According to r²SCAN+rVV10, CrH₂C₄PO₄ [Cmce] has a ΔHf of -0.60 eV per atom.
At the r2SCAN level, CGeV₂ MAX phase shows a plasma energy of 4.21 eV, a Fermi velocity vF (rms) of 3.54 ×10⁵ m/s, a figure of merit ρ0λ of 11.5 ×10⁻¹⁶ Ω m², a min. plasma freq. of 4.19 eV, a maximum plasma frequency of 4.26 eV and a resistivity–mean free path product along the best axis of 10.8 ×10⁻¹⁶ Ω m².
At the r2SCAN level, Al₇CuLa₂ [P4mm] shows an ε2^inter(0.5 eV) of 96, an ε2^inter(0.75 eV) of 51, an ε2^inter(1 eV) of 50, an ε2^inter(1.25 eV) of 40, an ε2^inter(1.5 eV) of 31 and an ε2^inter(2 eV) of 28.
According to r2SCAN, Ni₂Se₄V [C2/m] has a Ni 3d PDOS at EF (states/eV/Ni atom) of 0.33, a V 3d PDOS at EF (states/eV/V atom) of 0.33 and a Se 4p PDOS at EF (states/eV/Se atom) of 0.34.
At the r2SCAN level, Au₄In₂Y₃ [Amm2] shows a Vzz at the In nucleus of -7.72 ×10²¹ V/m², an In quadrupolar asymmetry parameter ηQ of 0.30, a magnitude of the In quadrupole coupling constant of 144 MHz and a highest-frequency In NQR line of 23.9 MHz.
At the r²SCAN+U level, O₉PaSr₃V₂ [P1] shows a hull distance of 25 meV/atom, a density of 6.22 g/cm³ and a ΔEf with SOC of -3.222 eV per atom.
According to r²SCAN shifted to the HSE06 gap, AgBO₄Zn₂ [I4̄2m] has a refractive index at 589 nm (E ⊥ c) of 2.04 and an index of refraction for c-polarized light (589 nm) of 2.00.
According to r2SCAN, C₆TiV₅ [C2/m] has an elastic stiffness constant C46 of 20.1 GPa.
At the r²SCAN + SOC level, B2 CoSc shows a m_orb(Co) for M ∥ c of 0.039 Bohr magnetons and a cobalt orbital moment m_orb for S ∥ a of 0.041 Bohr magnetons.
At the r2SCAN level, Ni₁₄PtSn [Amm2] shows a plasma energy of 4.11 eV, a Fermi velocity vF (rms) of 2.79 ×10⁵ m/s, a figure of merit ρ0λ of 11.5 ×10⁻¹⁶ Ω m², a min. plasma freq. of 3.94 eV, a maximum plasma frequency of 4.39 eV and a resistivity–mean free path product along the best axis of 10.9 ×10⁻¹⁶ Ω m².
At the r2SCAN level, CuFeGe₄ [I4/mcm] shows a shortest Fe–Ge distance of 2.51 angstrom and a shortest Fe–Cu distance of 2.53 angstrom.
According to r²SCAN+rVV10, Ba₂BiInTe₅ [Cmc2₁] has an electron effective mass along [100] of 0.13 m_e, an electron effective mass along [001] of 0.24 m_e and an effective mass of electrons along the crystallographic b axis of 0.47 m_e.